Calculated properties

Zn$_5$MgO$_6$ [P3m1, trigonal] | GW (G₀W₀@HSE06) | calculated band gap: 3.43 eV
Sn$_4$S$_2$Se$_5$Te [P3m1, trigonal] | rVV10 | calculated band gap: 0.00 eV
Ag$_2$Ca [Imma, orthorhombic], -1.5% biaxial strain in the (010) plane | DFT-HSE06 | density of electronic states g(E) within roughly 0.2 eV on either side of the Fermi level: 0.322 states/eV per atom | ΔE vs. the undeformed cell: 3.978 meV atom⁻¹ | average of the two in-plane principal stresses (tension taken as positive): -1.822 GPa
CuRuNb [P6$_3$/mmc, hexagonal], on the lattice of NbRuIr | vdW-DF-cx | density of electronic states g(E) within roughly 0.2 eV on either side of the Fermi level: 0.885 states/eV per atom